r²SCAN predicts that TlTa4Sb11O32 (#1) has a cohesive energy of 5.06 eV/atom.

r²SCAN gives MgAlBO4 (#1) a cohesive energy of 6.26 eV/atom.

r²SCAN predicts that Ti7MoN8 (#215) has a cohesive energy of 6.54 eV/atom and a states at Fermi level of 0.337 per eV per atom.

r²SCAN gives LiTaAl2 (#123) a cohesive energy of 4.33 eV/atom and a states at Fermi level of 0.234 per eV per atom.

r²SCAN gives Nb7N9 (#152) a cohesive energy of 6.67 eV/atom and a states at Fermi level of 0.352 per eV per atom.